Simulation summary

* Ag2HgGeSe4 (space group I-42m): r2SCAN+rVV10 mean Bader basin volume (Ag) 23.3 Å³, mean Bader basin volume (Hg) 27.1 Å³, mean Bader basin volume (Ge) 16.3 Å³, mean Bader basin volume (Se) 29.7 Å³
* C16H14N8S2 (space group P21/c): r2SCAN+rVV10 mean Bader basin volume (C) 10.1 Å³, mean Bader basin volume (H) 6.5 Å³, mean Bader basin volume (N) 13.0 Å³, mean Bader basin volume (S) 25.1 Å³
* CoNiPt (space group No. 11): r2SCAN mean Bader basin volume (Co) 10.4 Å³, mean Bader basin volume (Ni) 10.7 Å³, mean Bader basin volume (Pt) 16.3 Å³
* C8H24F6N7NiP (space group No. 2): r2SCAN+rVV10 mean Bader basin volume (Ni) 9.3 Å³, mean Bader basin volume (C) 8.0 Å³, mean Bader basin volume (P) 2.1 Å³, mean Bader basin volume (N) 11.2 Å³, mean Bader basin volume (H) 5.8 Å³, mean Bader basin volume (F) 14.4 Å³
* Sc3MgIn (space group No. 63): r2SCAN mean Bader basin volume (Sc) 16.9 Å³, mean Bader basin volume (Mg) 16.7 Å³, mean Bader basin volume (In) 44.1 Å³
* Ba5Ca2Nb3O15 (space group No. 87): r2SCAN mean Bader basin volume (Ba) 23.1 Å³, mean Bader basin volume (Ca) 10.9 Å³, mean Bader basin volume (Nb) 8.9 Å³, mean Bader basin volume (O) 14.2 Å³
* divanadium carbide (space group No. 62): r2SCAN mean Bader basin volume (V) 10.7 Å³, mean Bader basin volume (C) 10.8 Å³
* Li2WSiN4 (space group No. 82): r2SCAN mean Bader basin volume (Li) 3.3 Å³, mean Bader basin volume (W) 11.8 Å³, mean Bader basin volume (Si) 3.3 Å³, mean Bader basin volume (N) 17.3 Å³
* CaAuBi (space group F-43m): r2SCAN+rVV10 mean Bader basin volume (Ca) 14.3 Å³, mean Bader basin volume (Au) 30.0 Å³, mean Bader basin volume (Bi) 36.6 Å³
* La7PtBr12 (space group No. 148): r2SCAN+rVV10 mean Bader basin volume (La) 23.8 Å³, mean Bader basin volume (Pt) 38.3 Å³, mean Bader basin volume (Br) 40.3 Å³
* Sr2Pt4GeAs3 (space group No. 115): r2SCAN mean Bader basin volume (Sr) 17.7 Å³, mean Bader basin volume (Pt) 22.9 Å³, mean Bader basin volume (Ge) 16.5 Å³, mean Bader basin volume (As) 18.5 Å³
* Y4InSnO (space group Cmcm): r2SCAN mean Bader basin volume (Y) 18.0 Å³, mean Bader basin volume (In) 44.4 Å³, mean Bader basin volume (Sn) 45.7 Å³, mean Bader basin volume (O) 13.6 Å³
* corundum-type Mg4Ta2O9: r2SCAN mean Bader basin volume (Mg) 4.7 Å³, mean Bader basin volume (Ta) 9.2 Å³, mean Bader basin volume (O) 13.8 Å³
* MnPa2SeS4 (space group No. 12): r2SCAN mean Bader basin volume (Mn) 11.7 Å³, mean Bader basin volume (Pa) 19.1 Å³, mean Bader basin volume (Se) 25.4 Å³, mean Bader basin volume (S) 23.4 Å³
* Fe2Ni2Ir (space group C2/m): r2SCAN mean Bader basin volume (Fe) 10.3 Å³, mean Bader basin volume (Ni) 11.1 Å³, mean Bader basin volume (Ir) 17.6 Å³
* Sr2MgPt3Si4 (space group No. 115): r2SCAN mean Bader basin volume (Sr) 17.2 Å³, mean Bader basin volume (Mg) 6.0 Å³, mean Bader basin volume (Pt) 26.6 Å³, mean Bader basin volume (Si) 17.3 Å³
* K3Tl2NpS6 (space group No. 12): r2SCAN+rVV10 mean Bader basin volume (K) 20.8 Å³, mean Bader basin volume (Tl) 22.1 Å³, mean Bader basin volume (Np) 19.3 Å³, mean Bader basin volume (S) 31.1 Å³
* bismuth(III) sulfate (space group No. 15): r2SCAN mean Bader basin volume (Bi) 16.5 Å³, mean Bader basin volume (S) 3.5 Å³, mean Bader basin volume (O) 15.1 Å³
* Sr2Cu2Au (space group No. 12): r2SCAN mean Bader basin volume (Sr) 21.3 Å³, mean Bader basin volume (Cu) 26.6 Å³, mean Bader basin volume (Au) 32.3 Å³
* Sc3HfZr2N6 (space group C2/m): r2SCAN mean Bader basin volume (Sc) 8.9 Å³, mean Bader basin volume (Hf) 10.8 Å³, mean Bader basin volume (Zr) 11.2 Å³, mean Bader basin volume (N) 13.3 Å³
* L12 AgAu3: r2SCAN mean Bader basin volume (Ag) 15.2 Å³, mean Bader basin volume (Au) 18.2 Å³
* CsRb2PuI8 (space group P2/m): r2SCAN+U mean Bader basin volume (Cs) 44.5 Å³, mean Bader basin volume (Rb) 29.7 Å³, mean Bader basin volume (Pu) 21.6 Å³, mean Bader basin volume (I) 52.9 Å³
* MnCu3Zn6 (space group P21/m): r2SCAN mean Bader basin volume (Mn) 12.7 Å³, mean Bader basin volume (Cu) 13.0 Å³, mean Bader basin volume (Zn) 13.2 Å³
* Ni2Pd4Zn (space group C2/m): r2SCAN mean Bader basin volume (Ni) 11.2 Å³, mean Bader basin volume (Pd) 15.4 Å³, mean Bader basin volume (Zn) 11.0 Å³